formula, symmetry, system, theory, remark, result
Ga₃CuBa₂Ge₄, "C222, no. 21", "silicon dopant on a gallium site (Si_Ga) (4-fold site), 1 out of 9", r2SCAN, -, average DOS within approximately ±0.4 eV of the Fermi level 0.294 states/eV per atom
BaP₂O₄H₄, "Ccce, no. 68", "neutral copper interstitial (Cuᵢ), 44-atom simulation cell", PBEsol, -, computed widest band gap in the vicinity of the Fermi level 1.864 eV; computed energy gap between occupied and unoccupied states 0.490 eV
Ni₂CoFe(11-20) surface, "P-3m1, no. 164", thickness t = 4.9 Å, r²SCAN+rVV10, doubtful: it includes the strain energy of another functional's geometry, surface energy per unit area 2.8 J/m²
magnesium tetraphosphide (MgP₄), "P2₁/c, no. 14", -, WC, -, median energy of optical transitions 4.141 eV